Calculated properties

PbCdBr4 (space group P2/m), isolated sheet, 1L by MACE-MPA-0 (machine-learned potential) (remark: doubtful: it includes the strain energy of another functional's geometry) => formation energy -1.1 eV/atom